Calculated properties

Calculations on a (110)-oriented surface of orthorhombic LaSiAs₃ (Pna2₁, #33) (terminated by La over LaAs) with r2SCAN meta-GGA yield an average surface stress (fxx + fyy)/2 (positive in tension) of 0.8 N/m. With HSE06 hybrid DFT, we obtain for a (110)-oriented surface of monoclinic Sr₃Ga₂P₄ (C2/c, #15) (terminated by GaP over Sr, from the bulk band edges) an electron affinity of 2.15 eV.